DFT results

ωB97M-V//ωB97X-D3(BJ) gives gaseous Li(O2CH) (name: (formato)lithium) (remark: more diffuse functions might bind the anion more) a Li(2s) character of the attached electron's orbital at the anion's equilibrium geometry of 67 %, a contribution from outside the free atoms' occupied shells to the extra electron's orbital in the optimised anion of 30 % and a root-mean-square radius of the excess electron's orbital at the optimized anion geometry of 4.0 Å. ωB97M-V//ωB97X-D3(BJ) predicts that gaseous Li(allyl) (name: (allyl)lithium) (remark: more diffuse functions might bind the anion more) has a Li(2s) character of the attached electron's orbital at the anion's equilibrium geometry of 73 %, a contribution from outside the free atoms' occupied shells to the extra electron's orbital in the optimised anion of 24 % and a root-mean-square radius of the excess electron's orbital at the optimized anion geometry of 4.1 Å.